First-principles data

amorphous InGaZnO4 of low density (5.24 g/cm³), O atom (bonded to 2 Ga and 1 Zn at 1.83 to 1.89 Å), defect-free, quenched sample 6; HSE06 on r2SCAN geometries (remark: such values missed their lab check; a learned potential made the glass); ¹⁷O QCC (C_Q) 5.93 MHz